Ca3BiTe4 (I4/mmm); r2SCAN+rVV10; shear modulus 21.4 GPa; Young's modulus 55.4 GPa; Poisson ratio 0.29; density 5.33 g/cm³; hydrostatic bulk modulus 44.5 GPa; universal anisotropy index 1.9
AsBa2LiO (P2_1/m, no. 11); r2SCAN+rVV10; distance to the next valence band 0.07 eV
FeMn (Pmma, no. 51); r²SCAN; states at the Fermi level 0.57 per eV per atom
AgVSe2 (Pbcm); r²SCAN; distance to the next valence band of its spin 0.00 eV
AlCo2Sc3 (P4/mmm, no. 123); r²SCAN; unscreened plasma energy of free electrons 3.38 eV; least unscreened plasma energy over polarisations 0.64 eV; lowest plasmon 13.99 eV; sunlight absorbed by an opaque piece 48 %; daylight through a 10 nm film 24 %; width of hyperbolic range 0.03 eV
BaCaSb4 (Pm); r2SCAN+rVV10; sunlight absorbed by an opaque piece 53 %; daylight through a 10 nm film 22 %; width of hyperbolic range 0.00 eV; mean interband ε2 from 800 to 2500 nm 15
Mn3Ta2Ti (P4/mmm, no. 123); r²SCAN; bulk modulus 221 GPa
Sc3MgCo2 (P4/mmm); r²SCAN; plasma frequency 3.87 eV; rms Fermi velocity 5.66 ×10⁵ m/s; resistivity times mean free path 20.1 ×10⁻¹⁶ Ω m²; lowest plasma frequency 3.29 eV; highest plasma frequency 4.13 eV; resistivity times mean free path along best axis 17.4 ×10⁻¹⁶ Ω m²
Sc2SeTe (R-3m, no. 166); r²SCAN; states at the Fermi level 0.56 per eV per atom
Hf5N4 (I4/m); r²SCAN; elastic constant (C11) 430 GPa; elastic constant (C12) 134 GPa; elastic constant (C13) 166 GPa; elastic constant (C33) 381 GPa; elastic constant (C44) 121 GPa; elastic constant (C66) 154 GPa
YPdScSe3 (Cmcm); r2SCAN + SOC; valence spin splitting 0.00 meV; valence spin splitting coefficient α 0.00 eV Å; conduction spin splitting 0.00 meV; conduction spin splitting coefficient α 0.00 eV Å
CuGe2Se4 (P-42m, no. 111); r2SCAN+rVV10; field gradient Vzz (Cu) -1.91 ×10²¹ V/m²; field gradient's asymmetry (Cu) 0.00; quadrupole coupling size (Cu) 10.1 MHz; highest NQR line (Cu) 5.07 MHz; field gradient Vzz (Ge) -0.83 ×10²¹ V/m²; field gradient's asymmetry (Ge) 0.09
FeMgO6Pb2 (R3, no. 146); HSE; computed least direct gap 0.81 eV
CaFeH8Zn2 (P-3, no. 147); r²SCAN; energy above hull 42 meV/atom; cohesive energy 2.55 eV/atom; density 3.92 g/cm³
AsSe (P-3m1, no. 164); r2SCAN+rVV10; mean Bader charge (As) 0.41 e; mean Bader charge (Se) -0.41 e
AgCl4LiSn (Imma, no. 74); r2SCAN+rVV10; band centre from the valence band top (filled shells, Cl 3p) -2.86 eV